[PBE0-D3(BJ)//ωB97X-D3(BJ)] gas-phase oxidative addition Ru(CH3)Cp(CO) + SiH2Cl2 → RuH(SiHCl2)(CH3)Cp(CO) (remark: the same calculation in ωB97M-V missed its lab check on transition metals' reaction enthalpies; the bond is only partly broken in the product): molar reaction enthalpy ΔrH at T = 298 K = -186.9 kJ mol⁻¹
[DFT-r2SCAN] hexagonal GaN (gallium nitride) (No. 186), Si replacing Ga at an edge-type threading dislocation with an a-type Burgers vector, Burgers vector 1/3⟨11-20⟩, line along [0001], glide plane (1-100), core structure: 5/7 ring, one defect per 10.4 Å of line: nearest-neighbor distance of Si at the dislocation core, charge state +1 = 1.68 Å, Löwdin atomic charge of Si at the dislocation core (defect charge state +1) = 1.48 e, lowest-energy site to core center distance (q = +1) = 2.4 Å, percentage excess in Voronoi volume, in the pristine core, at its preferred site in charge state +1 = -6.1 %
[rev-vdW-DF2] the reaction Rh(acac)3* → Rh(CH3C(O)CHC(CH2)O)(acac)2* + H* on Rh(111) precovered with 1.3 acac per nm², 1.57 nm² cell, acac: acetylacetonate (remark: this method missed its lab check on clean surfaces' barriers): ETS − EIS, with the adsorbed reactant as initial state = 0.39 eV, transition-state energy relative to that on the clean surface, both referenced to the gas phase = 0.61 eV
[r2SCAN+rVV10] F adsorbed on clean Mo(100), coverage 7.6 nm⁻², removal of one surface atom as Mo(g), surface unit cell of 0.79 nm² (remark: not checked against measurements; an upper bound; r2SCAN+rVV10's magnetism here may be an artefact): removal energy at the easiest site found, with any ligands taken from the surface = 6.75 eV
[DFT-r2SCAN] an O vacancy holding one H in amorphous In-Ga-Zn oxide (In:Ga:Zn = 2:3:1), charge +1, with H bonded to Ga at 1.63 Å, and 2.54 Å from the nearest O (remark: a learned potential made the glass; this method's wavenumbers just missed their lab check): highest harmonic wavenumber of H = 1590 cm⁻¹, Bader charge of H = -0.46 e
[DD-r2SCAN] monoclinic HfO2 (P21/c), Y on Hf's site, net spin 1 μB at charge 0 and 0 μB at charge -1 (remark: the same atoms are lower as another defect; from an extrapolated curve; such values missed their lab check): E_rel (q = 0, from the q = -1 geometry) = 1.21 eV, Huang–Rhys factor in charge state 0, starting from the geometry of charge state -1 = 40
[PBE0-D3(BJ)//ωB97X-D3(BJ)] gas-phase dissociative ionization e⁻ + SiCl4(PMe3) → SiCl4 + PMe3⁺ + 2 e⁻ (remark: not checked against measurements): Eth (thermochemical, 0 K) = 7.91 eV
[RPBE//r2SCAN+rVV10] S adsorbed on clean Ni(111), coverage 14.4 nm⁻², reaction S(g) → S(surface), surface unit cell of 0.62 nm² (remark: r2SCAN+rVV10 missed its lab check; a rebuilt layer, which a real surface needn't reach; its electronic state is in doubt): integral reaction energy at this coverage, averaged from zero coverage = -3.75 eV
[optB88-vdW//r2SCAN+rVV10] amorphous Al₂O₃ surface with an OH density of 7.2 nm⁻², reaction O-[C6H15Si]* + MoO2Cl2 → O-MoOCl2(O[C6H15Si])* at a full inhibitor layer of butyl(dimethylamino)dimethylsilane (bound by SiMe2(nBu)(NMe2) + H* → SiC6H15* + C2H7N; 2.7 per nm²), 1.11 nm² surface unit cell (remark: not checked against measurements; a higher saddle may lie on the way; an unconfirmed saddle; one patch of a glass that a learned potential made; the slab has a lower form): saddle-point energy relative to the isolated reactants = 0.73 eV, energy barrier with respect to the adsorbed state = 1.29 eV
[DFT-r2SCAN] PtAl2 (Fm-3m), interstitial Cl (remark: a host atom left its site as it relaxed): defect relaxation volume (192-site supercell) = 24.4 Å^3, nearest defect atom–Al distance = 2.27 Å, net atomic charge of the Cl defect atom from Bader analysis = -0.88 e
[HSE06-D3(BJ)//r2SCAN+rVV10 with a ωB97M-V cluster correction] otherwise Cl-covered Si(001)-2×1, reaction PH2C(CH3)3(g) → PHC(CH3)3* + H* (dissociative adsorption) at the two atoms of one dimer (bare Si and bare Si), 2.36 nm² cell (remark: not checked against measurements): pre-reaction adsorption energy, negative when bound = -2.10 eV, energy change on going from the separated reactants to the product = -2.40 eV
[ωB97M-V//ωB97X-D3(BJ)] gaseous BMe2(OH2)⁻, in loosely held pieces, anion of: aquadimethylboron: spin degeneracy of the electronic ground state = 1
[DFT-r2SCAN] N_O defect in a-In-Ga-O (In/Ga = 1/1), at the position of a host O atom formerly bound to In (2.05 Å), In (2.06 Å) and In (2.09 Å) (remark: a learned potential made the glass; not checked against measurements, and a related check on crystals missed; one site in one model): reaction energy for filling the oxygen vacancy with ½N₂ (charge state 0 → -1, Fermi level at the CBM, negative if favorable) = 1.22 eV, reaction energy for filling the oxygen vacancy with ½N₂ (charge state +2 → -1, Fermi level at the CBM, negative if favorable) = 0.57 eV
[rev-vdW-DF2] reaction H2* → 2 H* on Al-terminated θ-CuAl2(001): r‡(H–H), breaking bond = 1.10 Å, ν_imag of the transition state (magnitude, slab frozen) = 1135 cm⁻¹, q_ads(TS), net Bader charge = -0.93 e, ΔZPE‡ (forward) = -0.05 eV
[HSE06-D3(BJ)//r2SCAN+rVV10] clean monoclinic WO₃(001) surface, etch step NF3(g) → 2 F (each on 1 W) + NF (on 1 O) (NF3 breaking its N-F bond), surface unit cell of 1.08 nm² (remark: not checked against measurements): reaction barrier with respect to the adsorbed reactant = 1.45 eV, ΔETS (relative to the separated reactants) = 1.10 eV, backward reaction barrier = 2.54 eV, overall barrier (largest rise from any state to a later one) = 1.45 eV
[r2SCAN+rVV10] CO₂ adsorbed on the clean p(2×2) Si₀.₅Ge₀.₅(100) surface with buckled dimers, associative (non-dissociative) adsorption at 0.82 nm⁻² (remark: one random arrangement of the alloy): adsorbate charge state from Bader charge analysis (net charge, electron gain negative) = -1.11 e, vacuum level shift ΔE_vac due to adsorption = 0.59 eV
[optB88-vdW//rev-vdW-DF2] the reaction CCHCHCHCC* → CHCHCHC* + C2* on Al-terminated Al3Ti(110) (remark: not checked against measurements): reaction energy for separately adsorbed reactants and products = -0.13 eV
[PBEsol on r2SCAN geometries] bare α-quartz SiO2(0001), closed by siloxane bridges, recoil ejection of O from the surface, outward normal impulse on an outermost oxygen atom bound to the surface via 2 silicon neighbors, 1.44 nm² simulation cell at 0 K (remark: not checked against measurements): unrelaxed removal energy of neutral O (all atoms fixed) = 9.23 eV
[DFT-HSE06] beta-silicon nitride (No. 176), Mn(Si), charge 0, spin 3/2, about Cs symmetry, nucleus: Si with 4 N at 1.72 to 1.74 Å, 3.07 Å from the atom with the most spin (remark: the isotropic part lacks core polarization): isotropic HFCC of ²⁹Si = -2.61 MHz, silicon-29 dipolar hyperfine coupling constant (A∥ − A_iso)/2 = -0.61 MHz
[ωB97M-V//ωB97X-D3(BJ)] gas-phase dissociative ionization e⁻ + C3H8 → nPr + H⁺ + 2 e⁻, parent molecule: propane: Eth (thermochemical, 0 K) = 17.74 eV
[DFT-r2SCAN] CsCl-type RhAl(110) / O (8 atoms/nm²) / CsCl-type RhAl(110) stack, bottom-up layer sequence, 0° between close-packed rows (remark: an idealized interface; a lower structure may exist): mean Bader charge of the interlayer's O atoms = -1.57 e, minimum O-Al internuclear distance = 1.80 Å, minimum O-Rh internuclear distance = 2.10 Å
[r2SCAN+rVV10] wurtzite AlN with Ca on 8.33% of the cation sites and Hf on 8.33% of the cation sites, (0001) film at -3% biaxial strain, one quasi-random Al40Ca4Hf4N48 cell (remark: not checked against measurements): cell parameter a = 3.107 Å, lattice constant c = 5.159 Å
[r2SCAN-D4//ωB97X-D3(BJ)] gas-phase dissociative electron attachment e⁻ + SbH2(iPr) → SbH(iPr)⁻ + H (remark: not checked against measurements): Eth (thermochemical, 0 K) = 1.60 eV
[r2SCAN+rVV10//rev-vdW-DF2] Cl atom transfer from adsorbed RuCl(CO) to the Al-terminated RuAl(100) surface, leaving Ru(CO)* (remark: the same calculation in rev-vdW-DF2 missed its lab check): ETS − EIS, with the adsorbed reactant as initial state = 0.51 eV
[RPBE//rev-vdW-DF2] reaction Ni(iPr-amd)* + H* → Ni* + HiPr-amd* on Si-terminated NiSi2(111), HiPr-amd: N,N'-diisopropylacetamidine, iPr-amd: N,N'-diisopropylacetamidinate (remark: a much lower path may exist): activation energy Ea (reference: reactants adsorbed separately) = 1.74 eV
[rev-vdW-DF2 + harmonic transition-state theory] migration of the N atom deeper into Ru at its (0001) surface, 10.5 N/nm² adlayer (6/cell), weakest-bound atom, subsurface ≤ 2.15 Å deep → 2.15–4.3 Å deep, most stable site of each range, rest on the surface (remark: not checked against measurements): log₁₀ rate constant (s⁻¹) at 200 °C = -4.4, log₁₀ rate constant (s⁻¹) at 300 °C = -1.3, log₁₀ rate constant (s⁻¹) at 400 °C = 0.8
[RPBE on rescaled PBEsol geometries] Co (Fm-3m), free-standing 0.73 nm diameter [100] nanowire, 14 atoms per repeat: density of states at the Fermi level = 1.02 states/(eV atom)
[transition-state theory with Eckart tunneling on PBE0-D3(BJ)//ωB97X-D3(BJ)] ligand-exchange pathway from SiH₂Cl₂ + Al(C₂H₅)₃ to SiHCl₂CH₂CH₃ + AlH(C₂H₅)₂ in the gas phase (remark: not checked against measurements): decadic logarithm of the reaction rate constant in cm³ per molecule per second at 100 °C in the high-pressure limit = -22.2, decadic logarithm of the reaction rate constant in cm³ per molecule per second at 200 °C in the high-pressure limit = -20.9, decadic logarithm of the reaction rate constant in cm³ per molecule per second at 300 °C in the high-pressure limit = -20.0, decadic logarithm of the reaction rate constant in cm³ per molecule per second at 400 °C in the high-pressure limit = -19.3
[DFT-PBEsol] Al-doped rutile TiO₂ with 2 Al replacing Ti and 1 O vacancy per 16 formula units, fully strained (001) epilayer on RuO₂, lowest-energy configuration sampled, SG Cm (remark: not checked against measurements; the rutile cell can't hold a distortion that may lower it): energy cost of straining the stress-free cell = 38.4 meV per formula unit, mean in-plane stress σ∥ (tension positive) = -8.3 GPa, applied in-plane strain ε∥ (biaxial, tensile > 0) = -2.48 %
[r2SCAN+rVV10] polar orthorhombic (Pca21) ZrO2, (001) film at -3% biaxial strain, single domain, axis 1 the long one and 3 along the polarization as counted from fluorite (remark: not checked against measurements): piezoelectric stress constant e31 = -0.65 C/m², piezoelectric stress constant e32 = -2.18 C/m², piezoelectric stress constant e15 = 0.00 C/m², piezoelectric stress constant e24 = 0.90 C/m²
[ωB97X-D3(BJ)] gas-phase silylation Pt(MeCp)(CH3)3 + Si2H6 → Pt(MeCp)(SiH3)(CH3)2 + SiH3CH3: ΔrS(298 K, 1 bar) = -12.6 J/(mol K), zero-point vibrational energy contribution to the heat of reaction = 2.8 kJ mol⁻¹
[a collision-limit estimate on PBE0-D3(BJ) with Lindemann falloff] gas-phase reaction Al(iPr-amd)(C2H5)2 → Al(C2H5)2 + iPr-amd, iPr-amd: N,N'-diisopropylacetamidinate (remark: not checked against measurements): log10 of the upper-bound rate coefficient in s⁻¹ (300 °C, 100 Pa N₂ buffer gas) = -23.9